Simulation summary

a-InGaZnO4 obtained at a quenching rate of 3 K ps⁻¹, In atom (bonded to 6 O; 3.96 Å from the defect) at an O vacancy (charge +2; the missing O was bonded to 3 In; nearest metals In at 2.3 Å, In at 2.6 Å, In at 2.7 Å, Ga at 2.8 Å and Ga at 3.1 Å); r2SCAN (remark: not checked against measurements; a learned potential made the glass; without the cell's charged background, about 0.2 eV higher per unit of positive charge; with the core hole its sign may differ); In 1s XPS binding energy shift (initial-state approximation) referenced to the mean of all In sites in the defect-free film -0.27 eV; initial-state contribution to the In 1s binding energy shift, referenced to the same atom with no defect present -0.02 eV
GaN(0001), with NH2 on three in four of the top Ga atoms and NH3 on the rest, band of the antisymmetric deformation of NH3 bonded to Ga (mixed with the scissor of NH2 bonded to Ga; 6 modes per cell), 1.0 nm² cell; r2SCAN+rVV10 (remark: not checked against measurements; the slab has an unscreened polarization field); IR intensity per cell with the field normal to the surface 8.0 km/mol
amorphous Ta2O5 with a surface OH concentration of 4.7 per nm², reaction O-Hf(NEtMe)3* + H2O → O-Hf(NEtMe)2(OH)* + HNEtMe (co-reactant's ligand exchange; following O-H* + Hf(NEtMe)4 → O-Hf(NEtMe)3* + HNEtMe; the grafted Hf is bonded to one O and one OH of the surface), in-plane supercell area 1.27 nm²; rev-vdW-DF2//r2SCAN+rVV10 (remark: not checked against measurements; one patch of a glass that a learned potential made); reactant adsorption energy (negative if bound) -0.82 eV; reaction energy from separated reactants to separated products -0.14 eV; overall reaction energy at the best site found, separated reactants to separated products -0.56 eV; product-complex energy relative to the separated reactants (products adsorbed, not yet desorbed) -0.98 eV; desorption energy of the volatile product 0.84 eV
Cu (Fm-3m), solute Mn on the (111) surface, unreconstructed, with the B step (close-packed, with a triangular microfacet), on the vicinal (332) surface with terraces 11.7 Å wide, one Mn per 7.6 Å of step, with Mn in place of a step-edge Cu atom; RPBE on rescaled PBEsol geometries; Mn magnetic moment 4.1 μB
conversion of SiH(NH2)2(NHSiH3) and H2O to SiH3(NH2) and SiH(OH)(NH2)2 in an aqueous medium, solutes in molecular (undissociated) form, 1 M in pure water, implicit solvation only; LC-ωPBE-D3(BJ)/SMD//B3LYP-D4 (remark: checked against only a few measurements); reaction free energy at 25 °C -36.9 kJ/mol
aqueous cleavage of the Si-H bond of Si-H at a corner of a ten-atom cage cut from silicon and capped with H, as on a (111) face (a cluster model of silicon) by HF, explicit solvation by 3 extra waters, 1 molar etchant, direct channel, not via an adduct; ωB97M-V/SMD//B3LYP-D4 (remark: this method missed its lab check); ΔG_RC relative to isolated reactants (T = 25 °C) 28.4 kJ/mol; ΔG‡ vs. separated reactants (Si–F formation, Si–H cleavage, 3 H transfers, 25 °C) 127.8 kJ/mol; ΔG_PC relative to isolated reactants (T = 25 °C) -23.6 kJ/mol
gaseous CMe, name: methylcarbon; ωB97M-V//ωB97X-D3(BJ); electron affinity E(optimized neutral) − E(optimized anion) 0.46 eV
CH3NCH2* → CH2NCH2* + H* on Hf/N-terminated HfN(100); RPBE//rev-vdW-DF2 (remark: not checked against measurements; the program warned about an electronic state); reaction energy E_rxn, non-interacting separate adsorbates 0.44 eV
PH3 adsorbed on bare Ta(110), coverage 0.81 per nm², reacted: split into P (on Ta) and 3 × H (on Ta), 3 P-H bonds opened; r2SCAN+rVV10; non-local van der Waals contribution to the adsorption energy -0.26 eV
Ge (Fd-3m, no. 227), As_Ge at the ISF on the (111) plane, charge state +1; HSE06 on r2SCAN geometries (remark: not checked against measurements); segregation energy at the site closest to the fault plane (negative = bound) -0.025 eV
Nb (Im-3m, no. 229), H interstitial, H absorbed from H2 gas into its preferred site, coordinated to 4 Nb; r2SCAN+rVV10 on rescaled r2SCAN geometries; E_sol (no ZPE) -0.52 eV; solution energy E_sol with r²SCAN ZPE -0.42 eV
NbSi2 (P6_222, no. 180), isolated [0001] wire in vacuum, 0.65 nm in diameter,, 15-atom Nb5Si10 repeat unit, axial transport at 300 K; PBEsol on rescaled r2SCAN geometries (remark: not checked against measurements; partly reconstructed from the ideal cut); ballistic-limit conductance (chemical potential shift Δμ = -0.2 eV) 2.67 G₀; ballistic-limit conductance (chemical potential shift Δμ = -0.1 eV) 2.94 G₀; ballistic-limit conductance (chemical potential shift Δμ = +0.1 eV) 3.00 G₀; ballistic-limit conductance (chemical potential shift Δμ = +0.2 eV) 2.17 G₀